{"formula": "YLu", "sg": "P-6m2", "case": "1 + 1 superlattice", "xc": "SevenNet-0 (machine-learned potential)", "remark": "doubtful: it relaxed to a cell whose proportions differ from the given one's by over 8%", "formation energy [eV per atom]": 0.00}
{"formula": "FeN2", "sg": "Pnnm", "xc": "HSE06", "formation energy [eV per atom]": 0.52}